Simulation summary

An O atom (bonded to 1 Ga and 2 Zn; 3.23 Å from the defect) at interstitial H (charge -1; as a hydroxyl; nearest metals Zn at 2.3 Å, Ga at 2.3 Å, Ga at 2.5 Å, Ga at 2.6 Å and Zn at 2.9 Å) in non-crystalline InGaZnO4 was studied in LAK on r2SCAN geometries (remark: such values missed their lab check; a learned potential made the glass; it may ionize in a larger cell; metals trap two of the electrons, and in HSE06 such forms are almost never as stable as charge +1), where its quadrupole coupling C_Q of ¹⁷O equals 4.01 MHz.
An O atom (bonded to 3 In and 1 Ga at 1.87 to 2.49 Å) in non-crystalline In–Ga–Zn oxide with [In]:[Ga]:[Zn] = 3:1:2 (pristine structure from quench run 4) was studied in r²SCAN (remark: such values missed their lab check; a learned potential made the glass), where its quadrupole coupling C_Q of ¹⁷O equals -3.23 MHz and its field-gradient asymmetry η equals 0.34.
Within r2SCAN with semicore states, an O atom (bonded to 3 In and 1 Zn at 1.98 to 2.27 Å) in non-crystalline In–Ga–Zn oxide with [In]:[Ga]:[Zn] = 5:1:6 (pristine structure from quench run 1) (remark: such values missed their lab check; a learned potential made the glass) is found to have a quadrupole coupling C_Q of ¹⁷O of 2.81 MHz.
An O atom (bonded to 2 Ga and 1 Zn at 1.82 to 1.92 Å) in non-crystalline In–Ga–Zn oxide with [In]:[Ga]:[Zn] = 2:1:2 (pristine structure from quench run 1) was studied in r2SCAN with semicore states (remark: such values missed their lab check; a learned potential made the glass), where its quadrupole coupling C_Q of ¹⁷O equals 5.42 MHz.
Within LAK on r2SCAN geometries, an O atom (bonded to 4 In; 3.02 Å from the defect) (the lower in coupling of 2 such) at an O vacancy (charge +2; the missing O was bonded to 4 In; nearest metals In at 2.1 Å, In at 2.3 Å, In at 2.7 Å, In at 2.9 Å and In at 3.2 Å) in non-crystalline In–Ga–Zn oxide with [In]:[Ga]:[Zn] = 10:1:1 (remark: such values missed their lab check; a learned potential made the glass) is found to have a quadrupole coupling C_Q of ¹⁷O of -2.34 MHz.
An O atom (bonded to 1 In, 1 Ga and 1 Zn; 3.39 Å from the defect) at interstitial H (charge +1; as a hydroxyl; nearest metals Ga at 2.4 Å, Zn at 2.6 Å, In at 2.6 Å, Ga at 2.7 Å and Zn at 2.9 Å) in non-crystalline In–Ga–Zn oxide with [In]:[Ga]:[Zn] = 1:3:2 was studied in HSE06 on r2SCAN geometries (remark: such values missed their lab check; a learned potential made the glass), where its quadrupole coupling C_Q of ¹⁷O equals 6.45 MHz.
Within r²SCAN, an O atom (bonded to 2 In and 1 Ga; 3.21 Å from the defect) at interstitial H (charge -1; as a hydroxyl; nearest metals In at 2.6 Å, Ga at 2.6 Å, In at 2.6 Å, Ga at 2.9 Å and Ga at 3.3 Å) in non-crystalline In–Ga–Zn oxide with [In]:[Ga]:[Zn] = 1:2:1 (remark: such values missed their lab check; a learned potential made the glass; metals trap two of the electrons, and in HSE06 such forms are almost never as stable as charge +1; includes a lasting rearrangement of the glass) is found to have a quadrupole coupling C_Q of ¹⁷O of 4.99 MHz and a field-gradient asymmetry η of 0.77.
An O atom (bonded to 1 In and 3 Zn; 3.04 Å from the defect) at an O vacancy holding one H (charge -1; as H on metal; the missing O was bonded to 4 Zn; nearest metals Zn at 1.8 Å, Zn at 1.9 Å, Zn at 2.4 Å, Zn at 2.6 Å and Zn at 3.2 Å) in non-crystalline In-Zn oxide of metal composition In:Zn = 1:5 was studied in HSE06 on r2SCAN geometries (remark: such values missed their lab check; a learned potential made the glass; it may ionize in a larger cell; metals trap two of the electrons, and in HSE06 such forms are almost never as stable as charge +1), where its quadrupole coupling C_Q of ¹⁷O equals 1.43 MHz.
An O atom (bonded to 3 Zn; 2.69 Å from the defect) at an O vacancy holding one H (charge +1; as H on metal; the missing O was bonded to 1 Ga and 3 Zn; nearest metals Ga at 1.8 Å, Zn at 1.9 Å, Zn at 2.4 Å, Zn at 3.0 Å and Zn at 3.2 Å) in non-crystalline Ga-Zn oxide of metal composition Ga:Zn = 1:2 was studied in r²SCAN (remark: such values missed their lab check; a learned potential made the glass), where its quadrupole coupling C_Q of ¹⁷O equals 5.10 MHz and its field-gradient asymmetry η equals 0.39.
Within LAK on r2SCAN geometries, an O atom (bonded to 3 In and 1 Ga; 3.31 Å from the defect) at an O vacancy holding two H (charge +2; as one H on metal and a hydroxyl; the missing O was bonded to 3 In and 1 Zn; nearest metals Zn at 1.9 Å, In at 2.0 Å, In at 2.3 Å, In at 2.9 Å and Zn at 3.7 Å) in non-crystalline In–Ga–Zn oxide with [In]:[Ga]:[Zn] = 1:1:2 (remark: such values missed their lab check; a learned potential made the glass) is found to have a quadrupole coupling C_Q of ¹⁷O of 1.86 MHz.
Within HSE06 on r2SCAN geometries, an O atom (bonded to 3 In and 1 Zn; 3.23 Å from the defect) at an O vacancy holding one H (charge +1; as H on metal; the missing O was bonded to 1 In and 2 Ga; nearest metals In at 1.9 Å, Ga at 2.4 Å, Ga at 2.7 Å, Zn at 3.2 Å and Zn at 3.3 Å) in amorphous In-Ga-Zn oxide (In:Ga:Zn = 2:1:1) (remark: such values missed their lab check; a learned potential made the glass) is found to have a quadrupole coupling C_Q of ¹⁷O of 1.46 MHz.
Within LAK on r2SCAN geometries, an O atom (bonded to 3 Ga at 1.83 to 1.98 Å) (the higher in coupling of 2 such) in non-crystalline Ga-Zn oxide of metal composition Ga:Zn = 2:1 (pristine structure from quench run 2) (remark: such values missed their lab check; a learned potential made the glass) is found to have a quadrupole coupling C_Q of ¹⁷O of 5.34 MHz.